SnC (P6$_{3}$mc), vanadium substituting for Sn (site 2 of 2), doped with 25% vanadium and biaxially strained by +0.8% in the (0001) plane by rVV10 -> theoretical widest gap near the Fermi level 0.389 eV, theoretical gap between filled and empty levels 0.000 eV
α-PbO2-type SnO$_{2}$, (0 1 0) surface, film 11.7 angstroms in thickness by hybrid DFT (HSE06) -> electron affinity 6.05 eV [experiment: SnO2 (P42/mnm): electron affinity 4.8 eV]
ordered Mg$_{0.5}$Cd$_{0.5}$Te (P3m1) by HSE06@PBE -> theoretical band gap 2.11 eV
ScVSi$_{2}$ (Pmn2$_{1}$), (1 0 0) surface, film 5.4 angstroms in thickness by DFT (PBE) -> surface energy 1.63 J/m²
Lu2Sc3N5 (Immm), (010) surface, 4.6 Å film by DFT (PBE) -> electron affinity 2.58 eV
La3Sc (Imm2), (100) surface, 5.4 Å film by DFT (r2SCAN) -> density of states within about 0.2 eV of the Fermi level 1.591 states/eV per atom
Si$_{4}$C (I$\bar{4}$m2), (1 0 0) surface, film 3.5 angstroms in thickness by DFT (PBEsol) -> ionization potential 4.59 eV
ordered Mg$_{0.2}$Zn$_{0.8}$O (I4/mmm) by DFT (r2SCAN) -> lattice constant a 3.010 Å, lattice constant c 21.28 Å, density 6.301 g/cm³, mean distance to the nearest neighbour 2.121 Å, shortest distance between two atoms 2.107 Å
ferroelectric NaNO$_{2}$, (0 1 0) surface, film 13.6 angstroms in thickness by LAK -> electron affinity 4.34 eV
TiZrN2 (P4/mmm), (110) surface, 11.0 Å film by optB88-vdW (remark: doubtful: it includes the strain energy of another functional's geometry) -> surface energy 1.58 J/m²
Sn2SiGeSe8, sheet by DFT (PBE) -> ionization potential 5.74 eV
fcc Ni, (1 1 0) surface, film 3.7 angstroms in thickness by DFT (PBEsol) -> mean distance to the nearest neighbour 2.319 Å, distance between the film's outermost nuclei 2.276 Å, shortest distance between two atoms 2.276 Å
TiVSi4 (F222) by PET-OMAD-S (machine-learned potential) -> volume 13.1 Å³ per atom
lautite (CuAsS) (Pnma), neutral As monovacancy, calculated in a cell of 24 atoms by DFT (PBEsol) -> density of states within about 0.4 eV of the Fermi level 0.291 states/eV per atom
Mg$_{2}$CdZnO$_{4}$ (Pm), Cu substituting for Zn, site fraction 1/4 by DFT (PBE) -> net spin moment of the cell 0.999 μB, largest spin moment on one atom 0.583 μB
CdSn5O6 (Pmm2), N substituting for O (site 1 of 4), 1 in 12 by r2SCAN+D3(BJ) -> substitution energy 3.43 eV